a (010)-oriented SrCaHgAs2 surface (Cmc21) (17.0 Å thick film) was studied in MACE-MPA-0 (machine-learned potential), where its surface formation energy equals 0.64 J/m².
a (010)-oriented MgCdHgTe3 surface (Cm) (6.9 Å thick film) was studied in HSEsol (remark: doubtful: it includes the strain energy of another functional's geometry), where its surface formation energy equals 0.30 J/m².
Within r²SCAN, a (100)-oriented MgSnO2 surface (Ama2) (14.5 Å thick film) is found to have a surface formation energy of 0.69 J/m².
The (100) surface of CoNi2Si6 (C2/m) (5.7 Å film) was studied in PBEsol, where its surface formation energy equals 1.75 J/m².
a (110)-oriented Ti3Sn surface (Cmcm) (10.0 Å thick film) was studied in HSE06 (remark: doubtful: it includes the strain energy of another functional's geometry), where its surface formation energy equals 1.64 J/m².
The (10-10) surface of Zr6VGa2 (P-62m) (19.6 Å film) was studied in WC (remark: doubtful: it includes the strain energy of another functional's geometry), where its surface formation energy equals 1.80 J/m².
Within PBEsol, a (100)-oriented V3W3Mo2 surface (Immm) (7.7 Å thick film) is found to have a surface formation energy of 3.69 J/m².
a (100)-oriented BaIrRhP2 surface (I-4m2) (3.9 Å thick film) was studied in HSE06 (remark: doubtful: it includes the strain energy of another functional's geometry), where its surface formation energy equals 1.13 J/m².
Within optPBE-vdW, the (100) surface of U2Co2Sn (P4/mbm) (7.2 Å film) is found to have a surface formation energy of 1.69 J/m².
Within TM, a (100)-oriented LaSeO3F surface (P-1) (9.2 Å thick film) (remark: doubtful: it includes the strain energy of another functional's geometry) is found to have a surface formation energy of 0.40 J/m².
Within PBEsol, a (10-10)-oriented LaPtPdIn surface (P63mc) (12.0 Å thick film) is found to have a surface formation energy of 1.47 J/m².
Within PET-OMat-S (machine-learned potential), a (100)-oriented Ca2HfO4 surface (Pbam) (11.4 Å thick film) is found to have a surface formation energy of 1.31 J/m².
Within SevenNet-0 (machine-learned potential), a (010)-oriented MgZrNi2 surface (Amm2) (8.4 Å thick film) is found to have a surface formation energy of 1.62 J/m².
The (11-20) surface of WMo2Ru3 (P-6m2) (8.2 Å film) was studied in LDA (remark: doubtful: it includes the strain energy of another functional's geometry), where its surface formation energy equals 3.29 J/m².
Within PET-MAD-S 1.6 (machine-learned potential), a (101)-oriented YCu4Zn2 surface (I4/mmm) (3.9 Å thick film) is found to have a surface formation energy of 1.55 J/m².
Within MACE-MPA-0 (machine-learned potential), a (001)-oriented Mn5Ga6 surface (Immm) (11.8 Å thick film) is found to have a surface formation energy of 1.16 J/m².